Simulation summary

Formula & Space group & System & Functional & Remark & Result \\
\hline
GaN & P6$_{3}$mc, no. 186 & germanium on the nitrogen site at the (10$\bar{1}$0) inversion domain boundary (IDB*), charge state -1 & r²SCAN & not checked against measurements & ΔE$_{seg}$ (site adjacent to the fault plane, nearest position, negative = segregation favored) 0.212 eV; minimum segregation energy among sites near the fault, negative if attractive -0.013 eV \\
Cu & Fm-3m & Re on Cu's site at the intrinsic stacking fault on (111) & r²SCAN & not checked against measurements & ΔE$_{seg}$ (site adjacent to the fault plane, nearest position, negative = segregation favored) 0.072 eV; minimum segregation energy among sites near the fault, negative if attractive -0.018 eV \\
InAs & F$\bar{4}$3m, no. 216 & As-site O at the (111) ISF, charge state +1 & HSE06 on r2SCAN geometries (VASP) & not checked against measurements; uncertain by about 0.005 eV from the potential step across the fault & dopant segregation energy at the site closest to the fault plane, taken from the side of the polar fault with the lower dopant energy, negative values meaning segregation is favored -0.011 eV; dopant segregation energy at the most favorable site near the fault, taken from the side of the polar fault with the lower dopant energy, negative values meaning segregation is favored -0.025 eV \\
Al & Fm$\bar{3}$m, no. 225 & Co substituting for Al at the (111) coherent twin boundary & RPBE on r2SCAN geometries & not checked against measurements & ΔE$_{seg}$ (site adjacent to the fault plane, nearest position, negative = segregation favored) 0.040 eV; minimum segregation energy among sites near the fault, negative if attractive -0.021 eV \\
GaP & F$\bar{4}$3m, no. 216 & Na occupying an interstitial site at an APB on the (110) plane, after a lateral shift from the ideal structure, charge state +1 & HSE06 on r2SCAN geometries (VASP) & not checked against measurements & defect–fault interaction energy at the energetically preferred fault site, negative if attractive -0.038 eV; minimum segregation energy among sites near the fault, negative if attractive -0.102 eV \\
TaSi$_{2}$ & P6$_{2}$22, no. 180 & V_Si at the (0001) stacking fault (SF), displacement vector 1/6[2$\bar{1}$$\bar{1}$0] & RPBE on r2SCAN geometries & not checked against measurements & ΔE$_{seg}$ (site adjacent to the fault plane, nearest position, negative = segregation favored) 0.099 eV \\
AlAs & F$\bar{4}$3m, no. 216 & Si substituting for As at the (110) antiphase boundary, after a lateral shift from the ideal structure, charge state -1 & r²SCAN & not checked against measurements; the reference site may not be converged & ΔE$_{seg}$ (site adjacent to the fault plane, nearest position, negative = segregation favored) -0.588 eV \\
Mo & Im$\bar{3}$m, no. 229 & Ta substituting for Mo at the (112) coherent twin boundary & PBEsol on r2SCAN geometries & not checked against measurements & ΔE$_{seg}$ (site adjacent to the fault plane, nearest position, negative = segregation favored) 0.035 eV \\
RuAl & Pm$\bar{3}$m, no. 221 & Mo substituting for Al at the (110) antiphase boundary, displacement vector 1/2[1$\bar{1}$1], after lateral displacement from the ideal structure & r²SCAN & not checked against measurements & ΔE$_{seg}$ (site adjacent to the fault plane, nearest position, negative = segregation favored) 0.130 eV; minimum segregation energy among sites near the fault, negative if attractive 0.021 eV \\
ZnO & P63mc & As on O's site at the inversion domain boundary of the type IDB* on (10-10), charge -1 & HSE06 on r2SCAN geometries & not checked against measurements & ΔE$_{seg}$ (site adjacent to the fault plane, nearest position, negative = segregation favored) 0.096 eV; minimum segregation energy among sites near the fault, negative if attractive -0.022 eV \\
SiC & P6$_{3}$mc, no. 186 & vanadium substituting for silicon at a double Shockley-type stacking fault on (0001), (6,2) in Zhdanov notation,, 4H polytype, Zhdanov symbol read towards the Si-terminated face, charge state q = +1 & r2SCAN (VASP) & not checked against measurements; uncertain by about 0.01 eV from the potential step across the fault & energy change on moving the guest from a bulk cubic site on its lower-energy side of the polar fault to the site nearest the fault plane (negative if bound) 0.082 eV; energy change on moving the guest from a bulk cubic site on its lower-energy side of the polar fault to the lowest-energy site near the fault (negative if bound) 0.037 eV \\
ZnSe & F-43m & interstitial Na at the coherent twin boundary on (111), a rotation twin, charge +1 & HSE06 on r2SCAN geometries & not checked against measurements & minimum segregation energy over sites in the planar fault, for the side of the polar fault on which the defect has the lower energy, negative if bound to the fault -0.319 eV \\
Pt & Fm$\bar{3}$m, no. 225 & Ag substituting for Pt at the unstable stacking fault for 1/6[11$\bar{2}$] slip on (111) & PBEsol on r2SCAN geometries & not checked against measurements & ΔE$_{seg}$ (site adjacent to the fault plane, nearest position, negative = segregation favored) -0.058 eV \\
Ru & Fm$\bar{3}$m, no. 225 & Ru-site Te at the (111) ISF & RPBE on rescaled r2SCAN geometries (VASP) & not checked against measurements; the reference site may not be converged & ΔE$_{seg}$ (site adjacent to the fault plane, nearest position, negative = segregation favored) 0.795 eV; minimum segregation energy among sites near the fault, negative if attractive -0.024 eV \\
InP & F$\bar{4}$3m, no. 216 & Ge substituting for In at the (111) coherent twin boundary, rotation twin, q = +1 & HSE06 on r2SCAN geometries (VASP) & not checked against measurements; uncertain by about 0.005 eV from the potential step across the fault & dopant segregation energy at the site closest to the fault plane, taken from the side of the polar fault with the lower dopant energy, negative values meaning segregation is favored 0.028 eV; dopant segregation energy at the most favorable site near the fault, taken from the side of the polar fault with the lower dopant energy, negative values meaning segregation is favored -0.004 eV \\
AlN & P6$_{3}$mc, no. 186 & nitrogen vacancy at the (10$\bar{1}$0) IDB* inversion domain boundary, charge state +1 & r²SCAN & not checked against measurements & ΔE$_{seg}$ (site adjacent to the fault plane, nearest position, negative = segregation favored) -0.218 eV \\
Si & Fd-3m & interstitial H at the intrinsic stacking fault on (111), charge +1 & PBEsol on rescaled r2SCAN geometries (VASP) & not checked against measurements & defect–fault interaction energy at the energetically preferred fault site, negative if attractive -0.034 eV \\
InN & P6$_{3}$mc, no. 186 & silicon on an indium site at an I2-type (0001) stacking fault, charge state +1 & HSE06 on r2SCAN geometries & not checked against measurements & dopant segregation energy at the site closest to the fault plane, taken from the side of the polar fault with the lower dopant energy, negative values meaning segregation is favored 0.132 eV; dopant segregation energy at the most favorable site near the fault, taken from the side of the polar fault with the lower dopant energy, negative values meaning segregation is favored -0.005 eV \\
Rh & Fm-3m & Bi on Rh's site at the top of the slip by 1/6[11-2] on (111) & PBEsol on r2SCAN geometries & not checked against measurements & ΔE$_{seg}$ (site adjacent to the fault plane, nearest position, negative = segregation favored) -0.296 eV \\
N substituting for one Si atom at a depth of 1.9 Å in Si-terminated PtSi(011) & - & cell edges b₀ < a₀ < c₀, N sits off the site in the optimized structure & BEEF-vdW on rescaled rev-vdW-DF2 geometries & the same calculation in rev-vdW-DF2 missed its lab check on pure metals; metastable, as a structure with a displaced host atom lies lower; reference state: a whole plane shifted sideways, so it may depend on the slab's size & energy of segregation from the corresponding site 5.1 Å deep to this site (negative if favorable) 0.10 eV \\
Sb_Rh in RhSi(011) (structure type MnP, Si termination, depth 0.8 Å) & - & cell edges b₀ < a₀ < c₀, Sb sits off the site in the optimized structure & RPBE on rescaled rev-vdW-DF2 geometries & the same calculation in rev-vdW-DF2 missed its lab check on pure metals; reference state: a whole plane shifted sideways, so it may depend on the slab's size; reference state: metastable, as a structure with a displaced host atom lies lower & energy of segregation from the corresponding site 3.3 Å deep to this site (negative if favorable) -1.79 eV \\
Sn_Ni in δ-Ni$_{2}$Si(100) (Ni-terminated, 0.7 Å below the surface) & - & cell edges b₀ < a₀ < c₀, Sn sits off the site in the optimized structure & RPBE on rescaled rev-vdW-DF2 geometries & the same calculation in rev-vdW-DF2 missed its lab check on pure metals; reference state: a host atom moved far off its site & energy of segregation from the corresponding site 3.8 Å deep to this site (negative if favorable) -2.52 eV \\
Cl in place of one Ti atom 0.2 Å below the Si/Ti-terminated Ti5Si3(0001) surface & - & Cl relaxes off the site & BEEF-vdW on rescaled rev-vdW-DF2 geometries & the same calculation in rev-vdW-DF2 missed its lab check on pure metals; reference state: not fully relaxed & energy of segregation from the corresponding site 5.1 Å deep to this site (negative if favorable) -2.79 eV \\
substitutional P at the Ir site 0.6 Å below the Si-terminated IrSi(011) surface & - & cell edges b₀ < a₀ < c₀, P sits off the site in the optimized structure & RPBE on rescaled rev-vdW-DF2 geometries & the same calculation in rev-vdW-DF2 missed its lab check on pure metals; reference state: a whole plane shifted sideways, so it may depend on the slab's size & energy of segregation from the corresponding site 3.5 Å deep to this site (negative if favorable) -0.95 eV \\